Calculated properties

- Al₃Ni₂Ru (space group P3̄m1, trigonal): optB88-vdW average DOS within approximately ±0.4 eV of the Fermi level 0.511 states/eV per atom
- Rh₂CsAs₂(101) surface (space group I4/mmm, tetragonal), 3.8 Å thick layer: PBEsol (remark: doubtful) average DOS within approximately ±0.2 eV of the Fermi level 1.031 states/eV per atom
- H₆PNO₄ (space group I4̄2d, tetragonal), Si_N, 1 of 4 replaced: rSCAN total spin moment ms of the cell 1 Bohr magnetons, highest spin moment of any atom 0.159 Bohr magnetons
- FeNb₂B₂ (space group P4/mbm, tetragonal), V_B⁰, 30-atom simulation cell: HSE12s average DOS within approximately ±0.4 eV of the Fermi level 0.249 states/eV per atom, spin polarisation in the vicinity of the Fermi level 2.17 %, total spin moment ms of the cell 14.18 Bohr magnetons, highest spin moment of any atom 3.338 Bohr magnetons
- Ni₂Pt₃Co (space group C2/m, monoclinic), V_Ni⁰ (site 3 of 3), 36-atom simulation cell: r2SCAN mean outward relaxation of the nearest neighbours around the defect -0.022 Å, max. displacement of host atoms 0.053 Å
- Hf₃Pd₂Si₄ (space group C2/m, monoclinic): PET-OMat-S (machine-learned potential) bulk modulus B 155 GPa
- GaS2 (space group P-1), sheet, 3 layers: HISS calculated minimum direct band gap 2.658 eV, hole eff. mass (directional harmonic avg.) 2.413 m0
- Ti₄C₃As (space group C2/m, monoclinic): PBEsol average DOS within approximately ±0.4 eV of the Fermi level 0.402 states/eV per atom